Computed values

AM05 gives neutral antisite Ga on the Zr sublattice (11-fold site) in Zr5Ga2Sb [Fmmm] (32-site supercell, all Δμ = 0 relative to the elemental phases) (remark: doubtful: it includes the strain energy of another functional's geometry) a formation enthalpy of 1.07 eV.

MACE-MPA-0 (machine-learned potential) predicts that neutral antisite B on the Co sublattice in Sc2Co6B [Fm-3m] (36-site supercell, all Δμ = 0 relative to the elemental phases) has a formation enthalpy of -0.26 eV.